Simulation summary

1. AlSc4N5 (I4/m), (100) slab, 13.9 Å thin film: vdW-DF-C09 electron affinity 3.08 eV
2. rutile TiO2 (P42/mnm), (001) surface, 4.4 Å film: GGA-PBEsol electron affinity 3.85 eV; vs experimental value: TiO2 (rutile, P42/mnm): electron affinity 4 eV (single crystal, derived from Au barrier height, assuming effective mass 9 m0, Au Schottky barrier)